DFT-r2SCAN gives an In atom (neighbours O at 2.06, 2.13, 2.15 and 2.23 Å; H at 1.93 Å; nearest metal Zn at 3.03 Å; 1.93 Å from the defect) at an O vacancy holding one H (charge 0; as H on metal; the missing O was bonded to 2 In and 2 Zn; nearest metals In at 2.0 Å, Zn at 2.1 Å, In at 2.2 Å, Zn at 2.2 Å and Zn at 3.5 Å) in amorphous mixed oxide of indium, gallium and zinc in the atomic proportions 1:1:2 (remark: not checked against measurements; a learned potential made the glass; this method's Ga and In couplings were 30 to 70% too small in two measured radicals; the isotropic part lacks core polarization; this form is never the stable one in HSE06) an a_iso(¹¹⁵In) of 248 MHz, a smallest-magnitude eigenvalue of the In-115 hyperfine matrix of 234 MHz, a ¹¹⁵In HFCC (intermediate-magnitude principal component) of 236 MHz and a largest-magnitude eigenvalue of the In-115 hyperfine matrix of 273 MHz.
DFT-HSE06 predicts that a Si–Si defect pair (Si_Hf–Si_Hf) in hafnon (HfSiO4) (charge +1, spin 1/2, about C1 symmetry, nucleus: Hf with 8 O at 1.98 to 2.35 Å, 2.35 Å from the atom with the most spin) (remark: the isotropic part lacks core polarization) has a principal component of A(¹⁷⁷Hf) with the smallest absolute value of -11.3 MHz, a principal component of A(¹⁷⁷Hf) with the second-largest magnitude of -11.7 MHz and a principal component of A(¹⁷⁷Hf) with the largest absolute value of -12.9 MHz.